Calculated properties

| crystal | space group | case | functional | remark | result |
|---|---|---|---|---|---|
| a-GeSe2 | - | reaction Ge-Se + HBr → Ge-Br + H-Se of one molecule with one Ge-Se bond, at one 2.51 Å bond picked as typical, with the attacked Ge bonded to 3 Se and 1 Ge, and the leaving Se to 3 Ge at angles of 105° and 111° to the bond | PBE0-D3(BJ) on r²SCAN+rVV10 geometries | a learned potential made the glass | computed zone-centre energy gap of the cell prior to the molecule's arrival 2.25 eV; computed HOMO–LUMO gap of the reactant-complex cell at Γ 2.25 eV; computed product-state energy gap of the cell at the Gamma point 2.26 eV |
| the reaction Rh(EtCp)(chd)* → Rh(cyclo[C(CHCH3)CHCHCHCH])(chd)* + H* on Rh(211) precovered with 7.3 CO per nm² | - | 1.78 nm² cell, chd: 1,3-cyclohexadiene | RPBE//rev-vdW-DF2 | the reactant is unbound in this method, so this means little | intrinsic activation energy of the surface step, from the adsorbed reactant 1.11 eV |
| rhombohedral YOF | R-3m | As on O's site | DD-RSH-CAM | a charge may not be stable; this method missed its lab check on levels | full width at half maximum of the emission band at 300 K for hole capture at charge -1 0.61 eV |
| hydrogen interstitial near the heterointerface of an amorphous Al2O3 film on amorphous SiO2 | - | 1.5 Å into the amorphous Al2O3 from interface 1, bonded to 1 O at charge +1, bonded to 2 Al at charge -1, Fermi level at the VBM of amorphous Al2O3, against H2 molecules | HISS | one site in one model; its depth differs with its charge; not checked against measurements | E^f (q = +1) -3.78 eV; E^f (q = -1) 5.18 eV |
| amorphous In-Ga oxide (In:Ga = 3:1) | - | Ga atom (bonded to 5 O; to 6 O without the defect; 2.27 Å from the defect) at an O vacancy (charge +2; the missing O was bonded to 2 In and 1 Ga; nearest metals In at 2.3 Å, Ga at 2.3 Å, In at 2.4 Å, Ga at 3.2 Å and In at 3.4 Å) | LAK on r²SCAN geometries | such values missed their lab check; a learned potential made the glass; includes a lasting rearrangement of the glass | C_Q(⁷¹Ga) -23.2 MHz |
| an N vacancy with added O near the interface of SiO2 on Si3N4 | - | 1.1 Å into the amorphous SiO2 from interface 1 | HSE06 hybrid DFT | one site in one model; this method missed its lab check | Fermi level above the amorphous Si3N4 VBM at which charge states +1 and 0 have equal formation energy 2.44 eV; Fermi level above the amorphous Si3N4 VBM at which charge states 0 and -1 have equal formation energy 2.71 eV |
| MoO adsorbed on a silicon-terminated Mo3Si(110) slab precovered with 11.8 oxygen atoms per nm² | - | 1.35 nm² cell | rev-vdW-DF2 | this method missed its lab check on clean surfaces; the surface itself rearranges; the layer rearranges into a higher form than its reference, and a lower one may exist; the layer has a lower arrangement that the search missed; the clean surface was searched harder than the layer | change in adsorption energy relative to the clean surface (positive = weaker binding) 0.58 eV |
| bare RuAl(110) | - | C atom (in C14H17Ru; bonded to H and 2 C, and to 2 Ru of the surface) of reacted Ru(EtCp)2 (split into C14H17Ru (on Al and Ru) and H (on Ru)), coverage 1.00 per nm² | PBEsol ΔSCF on r²SCAN+rVV10 geometries | not checked against measurements; other products may be lower | core-level C 1s binding-energy shift (relative to C bonded to H, 2 C and Ru in gaseous Ru(EtCp)2, the higher in binding energy of 2 such, after adding the adsorbate-free surface's work function) -0.39 eV |
| low-density non-crystalline InGaZnO4 (mass density 5.53 g/cm³) | - | nearest metal to an H on metal at an O vacancy holding one H (charge -1; with two electrons trapped on metals) | LAK ΔSCF on r²SCAN geometries | not checked against measurements; a learned potential made the glass; without the cell's charged background, about 0.2 eV higher per unit of positive charge; some sites may ionize in a larger cell; some sites aren't minima in HSE06; most sites are probably less stable than at charge +1 | average In 3d chemical shift at 4 indium sites from the mean indium binding energy in the defect-free film -0.02 eV; lowest In 3d binding energy shift among 4 In sites with respect to the In average in the defect-free film -0.22 eV; highest indium 3d binding-energy shift among the 4 sites occupied by indium, with that element's mean in the defect-free film taken as zero 0.12 eV |
| neutral aqueous hydrolysis of SnF3–OSn(OH)3 (a cluster mimicking SnO2) at the Sn–O bond | - | 3 further explicit waters, in pure water, hydrolysis | r²SCAN-D4/SMD//B3LYP-D4 | this method missed its lab check; includes the metal's uptake of water; the metal may hold too few waters; forms with a further bridge, which can be much lower, were left out | Gibbs energy change ΔG for forming the prereaction complex from the separated reactants at 25 °C -185.4 kJ mol⁻¹; free energy barrier to Sn–O bond breaking measured from the isolated reactants at 25 °C -118.3 kJ mol⁻¹; product-complex free energy at 25 °C, referenced to the free reactants -154.8 kJ mol⁻¹ |
| a-TiSi2O6 | - | one CO2 molecule, at one cell's bottleneck, in a ring of 2 Ti, 4 Si and 6 O atoms, centred 2.3 Å from the nearest atom of the undisturbed glass, closest contact C to O 2.51 Å | r²SCAN on r²SCAN+rVV10 geometries | not checked against measurements; a learned potential made the glass; bonds of the glass change; for the intact gas, which may also react with the glass | energy barrier for permeation from the gas phase to the highest saddle point on the most favourable path through the glass 1.07 eV; migration energy Em (deepest site to the peak of the lowest-barrier path across the glass) 1.31 eV |
| amorphous mixed oxide of indium, gallium and zinc in the atomic proportions 2:3:1 | - | O atom (bonded to 3 In and 1 Zn; 2.74 Å from the defect) at an O vacancy (charge 0; the missing O was bonded to 2 In, 1 Ga and 1 Zn; nearest metals Zn at 1.6 Å, Ga at 1.7 Å, In at 2.4 Å, In at 2.6 Å and In at 3.5 Å) | r2SCAN meta-GGA | such values missed their lab check; a learned potential made the glass | ¹⁷O quadrupole coupling constant (C_Q) -4.65 MHz; EFG tensor asymmetry 0.49 |
| cubic NiAl | #221 | Pd randomly substituted for Ni, 25.0 per 100 lattice sites, or 50% of the Ni sites, atoms at rest, averaged over directions | PBEsol + Kubo-Greenwood | - | residual resistivity ρ0 3.5 uOhm cm; ρ_res/c (c = defect concentration) 0.14 μΩ cm per % of sites |
| amorphous Ga-Zn oxide (Ga:Zn = 1:1) | - | O atom (bonded to 2 Ga and 1 Zn; 3.16 Å from the defect) at interstitial H (charge -1; as H on metal; nearest metals Zn at 1.6 Å, Ga at 1.8 Å, Zn at 2.4 Å, Ga at 3.0 Å and Zn at 3.1 Å) | r2SCAN meta-GGA | not checked against measurements; a learned potential made the glass; usually not the lowest form at this charge; without the cell's charged background, about 0.2 eV higher per unit of positive charge; with the core hole its sign may differ | initial-state O 1s core-level binding energy shift relative to the O average in the defect-free film 0.20 eV; O 1s binding energy shift without final-state effects, relative to the same atom in the absence of the defect -0.08 eV |
| HCHO on CH3-precovered Ru(0001) (5.9 CH3/nm²) | - | 1.02 nm² cell | r²SCAN+rVV10//rev-vdW-DF2 | the same calculation in rev-vdW-DF2 missed its lab check on clean surfaces | adsorbate binding energy (negative = attractive) -1.29 eV; change in adsorption energy relative to the clean surface (positive = weaker binding) 0.32 eV |
| a-InZnO (In:Zn = 2:1) | - | Zn atom (bonded to 4 O; 2.65 Å from the defect) at interstitial H (charge -1; as a hydroxyl; nearest metals Zn at 2.3 Å, Zn at 2.4 Å, Zn at 2.7 Å, In at 2.7 Å and In at 3.0 Å) | HSE06 on r²SCAN geometries | such values missed their lab check; a learned potential made the glass; it may ionize in a larger cell; metals trap two of the electrons, and in HSE06 such forms are almost never as stable as charge +1 | C_Q(⁶⁷Zn) 31.6 MHz |